Computed values

compound	symmetry	case	theory	theoretical largest energy gap near the Fermi level [eV]	theoretical HOMO-LUMO gap [eV]
HgZn4S3Te2	Cm	neutral Zn vacancy (next to 4 S), 30-atom cell	HSE06 hybrid DFT	1.813	0.000